{"compound": "CoAgCu3 intermetallic", "space_group": "Imm2", "system": "(0 1 0) surface plane, 7.2 Å film", "method": "revPBE", "work function [eV]": 4.08}
{"compound": "ordered AlP0.5As0.5", "space_group": "R-3m", "system": "(11-20) surface plane, 5.5 Å film", "method": "GGA-PBE", "work function [eV]": 4.67}
{"compound": "CoNiAlAs (cobalt nickel aluminum arsenide)", "space_group": "Pmc21", "system": "(0 1 0) surface plane, 17.1 Å film", "method": "DFT-LDA", "work function [eV]": 4.76}
{"compound": "Rb2SbCl6", "space_group": "Fm-3m", "system": "(1 1 1) surface plane, 11.7 Å film", "method": "GGA-PBEsol", "work function [eV]": 5.25}
{"compound": "In", "space_group": "I4/mmm", "system": "(100) surface, 3.8 Å film", "observed": "In (I4/mmm): work function = 4.1 eV", "method": "GGA-PBEsol", "remark": "doubtful", "work function [eV]": 3.78}
{"compound": "Te", "system": "(0001) film, about 14 Å thick, with Se for the outermost Te", "method": "PBEsol+D3(BJ)", "work function [eV]": 5.01}
{"compound": "Ag", "system": "(1 1 1) surface plane, 16.4 Å film", "observed": "work function = 4.5 eV (single crystal, (111) face, 298 K, UPS secondary electron cutoff)", "method": "GGA-PBEsol", "work function [eV]": 4.52}
{"compound": "TaTe4 (tantalum telluride)", "space_group": "P4/mcc", "system": "(1 0 0) surface plane, 13.2 Å film", "method": "GGA-PBE", "work function [eV]": 4.82}
{"compound": "TaMoSe4 (tantalum molybdenum selenide)", "space_group": "Cm", "system": "sheet, 1 layer", "method": "PBE+D3(BJ)", "work function [eV]": 5.39}
{"compound": "HfSSe", "system": "bismuth at the hafnium position in a sheet, 25% Bi", "method": "GGA-PBEsol", "remark": "doubtful", "work function [eV]": 5.93}
{"compound": "SrPtAs (strontium platinum arsenide)", "space_group": "P63/mmc", "system": "(11-20) surface plane, 4.3 Å film", "method": "GGA-PBE", "work function [eV]": 3.48}
{"compound": "CoSb2Te4", "space_group": "R-3m", "system": "sheet, 1 layer", "method": "rev-vdW-DF2", "work function [eV]": 4.24}